First-principles data

* nickel monoaluminide (#221), step kink (step edge ∥ [1$\bar{1}$1]) on the (110) surface, unreconstructed, from the vicinal (10 7 -2) surface with kinks 11.6 Å apart and terraces 8.5 Å wide, the sort of kink that has 0.5 more Al atoms than the crystal and its terraces would have, mean over the Al atoms with 12 neighbours within 2.98 Å: PBEsol outward displacement from the bulk site (normal to the vicinal surface) 0.16 Å, mean change in its bond lengths from the bulk 0.9 %
* TaN (P-6m2), (01-12) surface, WC-type structure, 16.3 Å slab, relaxed in the 1×1 cell, cut between atomic planes 0.42 Å apart, with N outermost on one side and Ta on the other, on the side cut with N outermost, for the Ta atom 0.77 Å below the outermost atom: r2SCAN (remark: r2SCAN probably overstates the clean faces' magnetism) outward displacement from the bulk site -0.02 Å, lateral displacement from the bulk site 0.10 Å, Bader charge 2.06 e, shortest Ta-N distance 1.917 Å, atomic magnetic moment 0.00 μB
* Ni (Fm-3m), step along [010] on the (100) surface, unreconstructed, one layer high, from the vicinal (301) surface with terraces 5.2 Å wide, for the Ni atom with 9 neighbours within 2.94 Å: PBEsol outward displacement from the bulk site (normal to the vicinal surface) 0.01 Å, mean change in its bond lengths from the bulk -0.4 %, centre of its occupied d states (relative to the Fermi level) -1.80 eV, atomic magnetic moment 0.70 μB
* (100) hafnium disilicide surface (#63), C49 structure, axes c < a < b, 16.5 Å slab, relaxed in the 1×1 cell, a cut that shares one atomic plane's atoms between the two sides, with 1 Hf and 1 Si per cell outermost on one side and 1 Hf and 3 Si per cell on the other, on the side cut with 1 Hf and 1 Si per cell outermost, for the Si atom 1.68 Å below the outermost atom: r2SCAN (remark: r2SCAN probably overstates the clean faces' magnetism) outward displacement from the bulk site 0.16 Å, lateral displacement from the bulk site 0.09 Å, Bader charge -0.78 e, shortest Si-Si distance 2.486 Å, atomic magnetic moment 0.00 μB
* (100) tin dioxide surface (#136), rutile-type structure, 19.0 Å slab, relaxed in the 1×1 cell, cut between atomic planes 0.53 Å apart, with O outermost on both sides, for the Sn atom 1.03 Å below the outermost atom: r2SCAN outward displacement from the bulk site 0.02 Å, lateral displacement from the bulk site 0.06 Å, Bader charge 2.45 e, shortest Sn-O distance 1.999 Å
* (101) platinum silicide surface (#62), MnP-type structure, axes b < a < c, 16.3 Å slab, relaxed in the 1×1 cell, cut between atomic planes 0.78 Å apart, with Si outermost on both sides, for the Pt atom 0.63 Å below the outermost atom: r2SCAN (remark: in r2SCAN the structure is unstable, or nearly so, even before it's strained) outward displacement from the bulk site -0.03 Å, lateral displacement from the bulk site 0.08 Å, Bader charge -1.08 e, shortest Pt-Si distance 2.346 Å